[HSE06 ΔSCF on r2SCAN geometries] low-density a-InGaZnO₄ (ρ = 4.75 g/cm³), In atom (with a share of the trapped electrons; neighbours O at 2.14, 2.14, 2.20 and 2.31 Å; nearest metal Ga at 2.78 Å; 1.9 Å from the defect) at an O vacancy (charge 0; the missing O was bonded to 1 In, 1 Ga and 1 Zn; nearest metals Ga at 1.5 Å, In at 1.9 Å, Zn at 2.2 Å, Ga at 3.3 Å and Ga at 3.4 Å) (remark: not checked against measurements; a learned potential made the glass): core-level In 3d binding-energy shift (relative to its element's mean in the defect-free film) = -1.09 eV